K$_{2}$SiS$_{4}$ (space group P$\bar{1}$) was studied in r2SCAN, where its density ρ equals 2.07 g/cm³, its formation energy with respect to competing phases equals 5 meV per atom and its E$_{coh}$ equals 3.71 eV atom⁻¹.
Within r²SCAN+U, the copper aluminum tantalum oxide Cu$_{6}$AlTa$_{7}$O$_{22}$ (space group R$\bar{3}$) is found to have a bulk modulus B$_{0}$ of 215 GPa.
nickel monoxide (NiO) (space group Fm$\bar{3}$m) was studied in r²SCAN+U, with HSE06's ε∞, where its ε(0) equals 11.8. Experiment gives NiO (Fm-3m) a static permittivity of 12 (static limit from optical data, optical measurements).
Within PBE0, of the electrons alone, at long wavelengths, KScTi2O6 (space group R-3) is found to have a refractive index anisotropy (Δn) of 0.468 and a RI of 1.817.
the magnesium zinc nitride Mg$_{2}$ZnN$_{2}$ (space group Ibca) was studied in r2SCAN, where its bulk modulus B$_{0}$ equals 129 GPa.
Within Meep, on PBEsol, WGeSi (space group P4/nmm) (gap: HSE06, wavelength: 365, period: 100, width: 30, height: 150) is found to have a wire-grid extinction ratio (ER) at λ = 365 nm of 50.1 dB and a transmittance of the wire-grid polariser at a wavelength of 365 nm of 56 %.
Hf$_{4}$V$_{3}$C$_{3}$Cl$_{7}$F (space group P3m1) was studied in r2SCAN, where its maximum atomic magnetic moment μ$_{max}$ equals 2.36 μB, its net magnetization equals 0.00 T, its abs((N_↑ − N_↓)/(N_↑ + N_↓)) at E$_{F}$ equals 0.00 % and its energy gain of the FM state over the most stable alternative spin configuration equals -134 meV per magnetic atom.
zirconium oxide (ZrO$_{2}$) (space group C2/m) was studied in r²SCAN0, where its magnetic moment per atom equals 0.00 μ_B/atom.
Within strained cells' stresses (r²SCAN+D4), BiScTe3 (space group C2/c) (temperature: 600, bands: hse06, carriers: holes, doping: 19) is found to have an input longitudinal modulus for the AMSET calculation of 50 GPa.
CsNbO$_{2}$F$_{2}$ (space group Amm2) was studied in r2SCAN, where its largest squared coupling factor of the longitudinal thickness mode equals 44.4 %, its maximum longitudinal piezoelectric coefficient d$_{33}$ equals 85.5 pC/N, its largest e$_{33}$ over all crystal orientations equals 3.56 C/m², its max. clamped-film piezoelectric constant e31,f equals 4.63 C/m², its maximum longitudinal piezoelectric voltage coefficient equals 173.4 mV m/N and its (e$_{31}$,f²/ε)_max equals 61.8 GPa.
the lithium hafnium iron arsenide LiHfFeAs (space group F$\bar{4}$3m) was studied in r²SCAN+rVV10, where its shear modulus equals 82 GPa and its modulus of elasticity in tension equals 210 GPa.
Mg2CuAgSb2 (space group I-4c2) (temperature: 300) was studied in r²SCAN+rVV10, where its lattice contribution to the thermal conductivity at room temperature, maximized over direction (Boltzmann equation, r2SCAN functional) equals 0.94 W m⁻¹ K⁻¹, its direction-averaged phonon thermal conductivity of the isotopically pure crystal at room temperature from the Boltzmann transport equation with r2SCAN equals 0.93 W m⁻¹ K⁻¹, its τ$_{4ph}$⁻¹/τ$_{tot}$⁻¹ for heat-carrying modes (r2SCAN-BTE, T = 300 K) equals 11.9 %, its κ-weighted median phonon MFP (r2SCAN, BTE, 300 K) equals 20.6 nm, its r2SCAN-BTE κ$_{l}$ ∥ a at room temperature equals 0.94 W m⁻¹ K⁻¹ and its component of the lattice thermal conductivity tensor along b at room temperature (DFT-r2SCAN, BTE) equals 0.94 W m⁻¹ K⁻¹.
the copper indium oxide Cu$_{2}$InO$_{4}$ (space group R$\bar{3}$m) was studied in r2SCAN, where its cell volume per atom equals 11.3 Å³/atom.
Within r²SCAN+rVV10, Rb3Na9Bi4 (space group Pm-3m) is found to have a density ρ of 4.45 g/cm³, a formation energy with respect to competing phases of 9 meV per atom and an E$_{coh}$ of 1.93 eV atom⁻¹.
The (02-21) surface of Ni2Be2P (space group P-3m1) (no spin) was studied in r2SCAN, where its vacuum work function equals 4.99 eV.
the strontium titanium tin oxide SrTi$_{2}$SnO$_{6}$ (space group I4mm) (pair: Sn Sr) was studied in a learned potential, in random cells that it relaxed and DFT didn't, where its chemical ordering energy from an ML potential on its own optimized structures, without DFT reoptimization equals 0.0 meV per atom.
Within AMSET without the carriers' screening of phonons (r²SCAN's bands fitted to HSE06's, with spin-orbit coupling), the gold tantalum telluride Au$_{3}$TaTe$_{4}$ (space group P$\bar{4}$3m) (temperature: 900, bands: hse06, carriers: electrons, doping: 19) is found to have an n-type carrier mobility at 900 K computed with AMSET of 4 cm²/Vs, an AMSET electron mobility along the second-best axis at 900 K of 4 cm²/Vs, a Fröhlich scattering fraction for electrons in the impurity-free crystal at 900 K of 86 %, a polar optical phonon scattering rate of electrons in the pure crystal at 900 K of 120.0 per ps, a μ$_{e}$ (n = 10¹⁹ cm⁻³, 900 K, AMSET) of 3 cm²/Vs and an electron conductivity σ$_{n}$ at 900 K (10¹⁹ electrons/cm³, AMSET) of 4 S/cm.
Within r²SCAN+rVV10, AgInGeSe$_{4}$ (space group I$\bar{4}$) is found to have a bulk modulus B$_{0}$ of 37 GPa.
Within HSE06, wurtzite germanium carbide (space group P6$_{3}$mc) is found to have a formation energy per atom of 0.39 eV atom⁻¹.
Within r²SCAN+rVV10, the yttrium zinc sulfide Y$_{2}$ZnS$_{4}$ (space group Fd$\bar{3}$m) is found to have a density ρ of 3.77 g/cm³, a formation energy with respect to competing phases of 65 meV per atom and an E$_{coh}$ of 5.19 eV atom⁻¹.
Within PBE0, GeSb2O5 (space group Cmc21) is found to have a formation energy per atom of -1.39 eV atom⁻¹.
WO3 (space group P63) (temperature: 300) was studied in HSE06, where its lattice thermal conductivity along the most conductive direction at room temperature from the Boltzmann transport equation with HSE06 equals 10.21 W m⁻¹ K⁻¹, its κ$_{L}$,avg (300 K, isotopically pure, BTE, HSE06) equals 8.09 W m⁻¹ K⁻¹, its relative weight of the four-phonon channel in the scattering of phonons that carry heat, from HSE06-based Boltzmann transport at room temperature equals 5.5 %, its Λ$_{50}$ at room temperature (phonon BTE, HSE06) equals 15.7 nm, its κ$_{L}$ along a at room temperature (HSE06, BTE) equals 6.94 W m⁻¹ K⁻¹ and its b-axis lattice thermal conductivity at room temperature (HSE06, phonon BTE) equals 6.94 W m⁻¹ K⁻¹.
Within r2SCAN, Sr$_{2}$Sn$_{2}$V$_{4}$WMoO$_{22}$ (space group P1) is found to have a density ρ of 4.42 g/cm³, a formation energy with respect to competing phases of 34 meV per atom and an E$_{coh}$ of 5.74 eV atom⁻¹.
Ba$_{3}$LaLu$_{2}$ScO$_{9}$ (space group R3) was studied in HSE06, where its computed E$_{g}$^dir equals 4.62 eV.
the thallium calcium telluride Tl$_{2}$CaTe$_{2}$ (space group R$\bar{3}$m) was studied in r²SCANh, where its formation energy per atom equals -0.99 eV atom⁻¹.
the Mn-Fe-Ag compound Mn$_{2}$FeAg$_{2}$ (space group P4/nmm) was studied in r2SCAN, where its product of bulk resistivity and electron mean free path equals 17.6 10⁻¹⁶ Ω m², its resistivity–mean free path product along the most favorable axis equals 12.9 10⁻¹⁶ Ω m², its resistivity times electron mean free path along the axis where the product is largest equals 64.6 10⁻¹⁶ Ω m² and its spin polarization of the current (negative for minority spin) equals 0.00 %.
Within r2SCAN, the yttrium bismuth gallium oxide Y$_{2}$Bi$_{5}$Ga$_{2}$O$_{11}$ (space group Aem2) is found to have a formation energy per atom of -1.93 eV atom⁻¹.
Zn2InPS2 (space group P3m1) was studied in r²SCAN+rVV10, where its shear modulus equals 33 GPa and its modulus of elasticity in tension equals 86 GPa.
Within r²SCAN+rVV10, Zn4Al4Sb3AsTe4 (space group Pm) is found to have a density ρ of 4.93 g/cm³, a formation energy with respect to competing phases of 21 meV per atom and an E$_{coh}$ of 3.11 eV atom⁻¹.
Ca$_{4}$Al$_{3}$CrSiBO$_{14}$ (space group P1) was studied in r²SCAN+U, with HSE06's ε∞, where its ε(0) equals 10.1.
Within PBEsol, the (102) facet of Ho-Sc-Hg compound HoScHg (space group Pnma) is found to have an E$_{surf}$ of 1.38 J/m2.
Within r²SCAN+U, Ba$_{4}$Sr$_{4}$PbFe$_{4}$Sn$_{2}$O$_{16}$Cl$_{6}$ (space group P$\bar{4}$m2) is found to have a density ρ of 5.24 g/cm³ and a formation energy with respect to competing phases of 51 meV per atom.